First-principles data

reaction Rh(C2H4)2(Cp)* → Rh(C2H4)(Cp)* + C2H4* on Rh(111) | harmonic transition-state theory on optB88-vdW//rev-vdW-DF2 (remark: the same calculation in rev-vdW-DF2 missed its lab check on barriers; an adsorbate's ring lies on the surface, and has nearly left its metal; a lower path, on which other bonds change too, may exist) | log10 of the reverse rate coefficient in s⁻¹ per surface site at 300 °C, for unit coverages of the reacting species: -13.7